Simulation summary

Q: What does r²SCAN+rVV10 give for a shorted capacitor of (0001)-oriented wurtzite-type GaN with (001)-oriented, NbO2-terminated SrNbO3 electrodes (8 cation planes thick, cubic perovskite SrNbO3 strained to fit the film, single domain, planes counted from the interface that the polarization points away from) (remark: not checked against measurements; an interface reacted)?
A: The out-of-plane polar cation-anion offset in cation plane 1 is 0.66 Å, the out-of-plane polar cation-anion offset in cation plane 2 is 0.63 Å, the out-of-plane polar cation-anion offset in cation plane 3 is 0.64 Å, the out-of-plane polar cation-anion offset in cation plane 4 is 0.64 Å, the out-of-plane polar cation-anion offset in cation plane 5 is 0.64 Å and the out-of-plane polar cation-anion offset in cation plane 6 is 0.64 Å.

Q: What does r²SCAN+rVV10 give for a shorted capacitor of wurtzite Al0.67Sc0.33N (0001) on Mo(110) and under Ti-ended TiN(111) (8 cation planes thick, ordered alloy with zigzag chains of the rarer cation, bcc Mo and rock-salt TiN strained to fit the film, abrupt single-domain model, polarized toward the top interface, planes counted from the interface that the polarization points away from) (remark: not checked against measurements; the top electrode is strained by up to 5.6%)?
A: The out-of-plane polar cation-anion offset in cation plane 1 is 0.55 Å, the out-of-plane polar cation-anion offset in cation plane 2 is 0.52 Å, the out-of-plane polar cation-anion offset in cation plane 3 is 0.53 Å, the out-of-plane polar cation-anion offset in cation plane 4 is 0.53 Å, the out-of-plane polar cation-anion offset in cation plane 5 is 0.53 Å and the out-of-plane polar cation-anion offset in cation plane 6 is 0.53 Å.